First-principles data

According to LAK on r2SCAN geometries, wurtzite CdS (P63mc) with In on 2.78% of the Cd sites (5.5×10²⁰ cm⁻³) (periodic array of neutral dopants, at the undoped r2SCAN+rVV10 lattice, no spin-orbit coupling) (remark: not checked against measurements) has a Fermi velocity relative to that of the undoped band, corrected for supercell zone folding of 0.96, a spectral weight of the unfolded band at the Fermi surface of 84 %, an indium admixture in the band at the Fermi energy of 12 % and a contribution of the replaced host atom to the band at the Fermi surface before doping of 1.3 %.
According to ωB97X-D3(BJ), gaseous La(SiMe3)Cl2⁻ (doublet, rearranged, anion of: dichloro(trimethylsilyl)lanthanum) has a net Hirshfeld charge on the La atom of 0.23 e, a q_Hirshfeld per Cl atom of -0.41 e, a Hirshfeld spin density on La of 0.93 and a Hirshfeld spin on each Cl of 0.01.